| crystal | space group | system | functional | remark | γ_surf [J m⁻²] | experiment |
|---|---|---|---|---|---|---|
| Ag2In3 | P-3m1 | (10-10) slab, 4.1 Å film | vdW-DF-cx | doubtful: it includes the strain energy of another functional's geometry | 1.0 | - |
| AsCoCuSb | P3m1 | (11-20) slab, 5.7 Å film | PBEsol | - | 1.2 | - |
| beta-AlCo | - | (110) slab, 10.0 Å film | LDA | doubtful: it includes the strain energy of another functional's geometry | 2.5 | - |
| CuScSi | P-62m | (10-10) slab, 21.9 Å film | PET-OMAD-S (machine-learned potential) | - | 1.9 | - |
| dhcp Co | P63/mmc | (0001) slab, 18.2 Å film | LDA | doubtful: it includes the strain energy of another functional's geometry | 3.0 | Co (Fm-3m): mean surface energy = 1.95 J/m² (solid-vapour, near melting point) |
| As3In5P2 | R3m | (11-20) slab, 6.5 Å film | PBE+D3(BJ) | doubtful: it includes the strain energy of another functional's geometry | 0.8 | - |
| CoNi2Si6 | P-3m1 | (10-10) slab, 13.0 Å film | MACE-MPA-0 (machine-learned potential) | - | 1.4 | - |
| TaWSi4 | Cmmm | (010) surface, 16.0 Å film | optB86b-vdW | doubtful: it includes the strain energy of another functional's geometry | 2.5 | - |
| zinc-blende GaP | F-43m | (110) surface, 21.1 Å film | LDA | doubtful: it includes the strain energy of another functional's geometry | 1.0 | surface energy = 1.5 J/m² (single crystal, (110) face, indentation bend fracture) |
| M'-O4TaY | - | (010) slab, 16.3 Å film | LDA | doubtful: it includes the strain energy of another functional's geometry | 1.0 | - |
| LiRuGa2 | Fm-3m | (110) surface, 6.4 Å film | PBE | - | 1.0 | - |
| Ge2NiPd | Pmc21 | (010) slab, 12.0 Å film | PBEsol | - | 1.7 | - |
| CSi3Sn2 | Imm2 | (100) slab, 11.2 Å film | AM05 | - | 0.6 | - |
| BaCa2Sb2 | P-3m1 | (11-20) slab, 10.2 Å film | LDA | - | 0.7 | - |
| Mg3Pd | Pm-3m | (111) slab, 12.0 Å film | SevenNet-0 (machine-learned potential) | - | 0.7 | - |
| LiAgCl2 | R-3m | (11-20) surface, 3.7 Å film | PBEsol | - | 0.2 | - |
| GePd2Si | Pmc21 | (010) slab, 6.2 Å film | BLYP | doubtful: it includes the strain energy of another functional's geometry | 0.9 | - |
| Bi2SSb2Te5 | Cm | (010) slab, 4.3 Å film | r2SCAN | doubtful: it includes the strain energy of another functional's geometry | 0.2 | - |
| Al4AsSb3 | Cm | (010) surface, 10.7 Å film | PBEsol | - | 0.6 | - |
| As2Mn2Sr | P-3m1 | (11-20) slab, 4.0 Å film | PBE | not the ground state; doubtful: it includes the strain energy of another functional's geometry | 0.6 | - |
| sphalerite TeZn | - | (110) slab, 10.9 Å film | r²SCAN+D4 | - | 0.4 | surface energy = 0.56 J/m² ((110) face, fracture energy, fracture experiments) |
| Ca3Sr | Pm-3m | (111) slab, 9.7 Å film | LDA | - | 0.6 | - |
| NbO4Y | P21 | (100) slab, 5.2 Å film | PBEsol | doubtful: it includes the strain energy of another functional's geometry | 1.0 | - |
| CuInNi | P3m1 | (11-20) slab, 6.3 Å film | PET-OMat-S (machine-learned potential) | - | 1.0 | - |
| LiFeP | P4/nmm | (100) surface, 7.3 Å film | WC | doubtful: it includes the strain energy of another functional's geometry | 1.8 | - |
| FeNiB2 | Pmn21 | (100) surface, 4.6 Å film | RPBE | doubtful: it includes the strain energy of another functional's geometry | 2.8 | - |
| HgTe | I-4m2 | (100) surface, 14.7 Å film | PBE | doubtful: it includes the strain energy of another functional's geometry | 0.0 | - |
| anatase-type SnO2 | I41/amd | (001) surface, 5.2 Å film | PBE | - | 1.4 | - |
| BiIn | F-43m | (110) slab, 14.5 Å film | PET-OMat-S (machine-learned potential) | - | 0.2 | - |
| MgO2Zn | R-3m | (11-20) slab, 5.9 Å film | MACE-MPA-0 (machine-learned potential) | - | 1.7 | - |
| MoN6Ti5 | C2/m | (100) slab, 4.5 Å film | PBEsol | - | 3.0 | - |
| Au4Cr | I4/m | (110) slab, 13.8 Å film | PBEsol | doubtful: it includes the strain energy of another functional's geometry | 1.4 | - |